Simulation summary

According to DFT-r2SCAN, a neutral Ni vacancy in NiAu2In in P4/mmm (32-atom cell, from the pure elements) has an energy of formation of -0.11 eV.
According to SevenNet-0 (machine-learned potential), a neutral Mn-on-Ni antisite defect in monoclinic MnFe₄CoNi₂ in #10 (32-atom cell, μ_i = μ_i(pure element)) has an energy of formation of -0.37 eV.
At the DFT (LDA) level, a neutral interstitial H atom in orthorhombic Cs₂Au₂SnS₄ in #70 (36-atom cell, μ_i = μ_i(pure element)) (remark: doubtful: it includes the strain energy of another functional's geometry) shows an energy of formation of 0.69 eV.
At the DFT-r2SCAN level, neutral interstitial C in rhombohedral Ti₂CGe in #166 (28-atom cell, μ_i = μ_i(pure element)) shows an energy of formation of 1.45 eV.
According to TM, a neutral Mo-on-Pd antisite defect in tetragonal MoPd₄ in #87 (Mo-rich limit, 30-atom supercell) (remark: doubtful: it includes the strain energy of another functional's geometry) has an energy of formation of 0.45 eV.
At the DFT-HSE06 level, a neutral Se vacancy (site 2 of 2) in RbCrSe2 in R3m (28-atom cell, from the pure elements) (remark: doubtful: it includes the strain energy of another functional's geometry) shows an energy of formation of 2.77 eV.
At the rev-vdW-DF2 level, a neutral missing Si atom (site 7 of 7) in orthorhombic ordered Ge₀.₁₂₅Si₀.₈₇₅ in #31 (Si-rich limit, 32-atom supercell) (remark: doubtful: it includes the strain energy of another functional's geometry) shows an energy of formation of 2.55 eV.
At the DFT-PBEsol level, a neutral missing Fe atom in cubic FePd₇ in #225 (Fe-rich limit, 32-atom supercell) shows an energy of formation of 1.42 eV.
At the DFT (LDA) level, a neutral missing Pb atom (3-fold site) in trigonal PbZnS₂ in #156 (32-atom cell, μ_i = μ_i(pure element)) (remark: doubtful: it includes the strain energy of another functional's geometry) shows an energy of formation of 3.29 eV.
At the r2SCAN+D3(BJ) level, a neutral Y vacancy (site 4 of 4) in Y4Al2O9 in P21/c (60-atom cell, from the pure elements) shows an energy of formation of 15.36 eV.
According to SevenNet-l3i5 (machine-learned potential), a neutral missing Ga atom in tetragonal Y₂ScGaN in #123 (30-atom cell, μ_i = μ_i(pure element)) has an energy of formation of 1.08 eV.
According to DFT-PBEsol, a neutral missing vanadium atom in cubic ScVF₆ in #225 (32-atom cell, μ_i = μ_i(pure element)) has an energy of formation of 8.79 eV.
According to r2SCAN+SOC, a neutral missing W atom (next to 1 S and 5 Se) in monoclinic Ta₂W₂S₃Se₅ in #6 (24-atom cell, μ_i = μ_i(pure element)) (remark: doubtful: it includes the strain energy of another functional's geometry) has an energy of formation of 4.56 eV.
At the PET-OMAD-S (machine-learned potential) level, a neutral Zr vacancy (site 1 of 3) in Zr5Ru6Al in Immm (24-atom cell, from the pure elements) shows an energy of formation of 4.50 eV.
At the DFT-PBEsol level, a neutral Na-on-Ga antisite defect in monoclinic NaIn₂GaI₄ in #10 (32-atom cell, μ_i = μ_i(pure element)) shows an energy of formation of -1.92 eV.
At the DFT-r2SCAN level, a neutral Mg vacancy (site 4 of 5) in Mg14AgIn in P4/mmm (32-atom cell, from the pure elements) (remark: doubtful) shows an energy of formation of 1.04 eV.